Computed values

compound; case; functional; remark; dTS(Mo–C) of the bond cleaved in the reaction [Å]; lower bound on ν_imag of the transition state [cm⁻¹]; ZPE correction to the transition-state energy, relative to the separated reactants [eV]
TiN(111) capped with a complete NH layer in place of the next N layer; reaction Mo(CO)6 → Mo(CO)5* + CO, 0.93 nm² supercell; r2SCAN+rVV10; -; 3.34; 65; -0.06
bare CoSi2(111), ending in a Si-Co-Si trilayer; reaction Mo(CO)6 → Mo(CO)5* + CO*, 1.10 nm² cell; r2SCAN+rVV10; other bonds change too; 2.86; 73; 0.00